Calculated properties

crystal, symmetry, case, method, remark, result
SrScAgSSe2, Cmcm, -, r2SCAN+D3(BJ)-ATM, -, reciprocal of the direction-averaged inverse hole effective mass 0.441 m0
B5N4P, I-4, -, LDA, -, reciprocal of the direction-averaged inverse hole effective mass 0.584 m0
Mg2TaN3, C2/m, -, optPBE-vdW, -, reciprocal of the direction-averaged inverse hole effective mass 0.515 m0; shear modulus (VRH average) 137.4 GPa; VRH Young's modulus 331.4 GPa; ν (Hill average) 0.206; aggregate compressional wave velocity V_P 7.234 km s⁻¹
Na5HCl4, R-3m, -, r2SCAN-L, -, reciprocal of the direction-averaged inverse hole effective mass 2.995 m0
KLiMgO2, C2/m, -, r2SCAN, doubtful, reciprocal of the direction-averaged inverse hole effective mass 2.875 m0
Sn2HfF8, C2/m, -, WC, -, reciprocal of the direction-averaged inverse hole effective mass 1.028 m0
Sc4Ga2AlBN8, P1, -, LDA, doubtful, reciprocal of the direction-averaged inverse hole effective mass 1.208 m0
InAl3P3Sb, R3m, -, r2SCAN, -, reciprocal of the direction-averaged inverse hole effective mass 0.281 m0
LaLuTa2N4O2, Fmm2, -, MS1, -, reciprocal of the direction-averaged inverse hole effective mass 0.446 m0; median optical excitation energy 4.874 eV
calcium zirconium trioxide, R-3, -, r2SCAN, doubtful, reciprocal of the direction-averaged inverse hole effective mass 2.512 m0
InGa5Al4P6Sb4, C2, -, PBEsol, -, reciprocal of the direction-averaged inverse hole effective mass 0.172 m0; enthalpy of mixing ΔH_mix from the Imm2 end members In3Al2P3Sb2 and Ga3Al2P3Sb2 0.392 meV/atom
platinum disulphide, R-3m, "free-standing 2D crystal, 2-layer-thick film", LDA, -, reciprocal of the direction-averaged inverse hole effective mass 0.727 m0